* bare Cu(111), surface Cu atom (bonded to 9 Cu, and to Al of the adsorbate; level with the adsorbate-free surface's top heavy atom; one of 3 alike) beside intact adsorbed AlCl, coverage 1.14 per nm²: RPBE ΔSCF on r2SCAN+rVV10 geometries (remark: its lab check passed, but had no case like this) binding energy Eb of the copper 2p3/2 level with respect to the Fermi energy after calibration to one experimental line 933.01 eV, Cu 2p3/2 core-level shift with respect to the substrate line 0.20 eV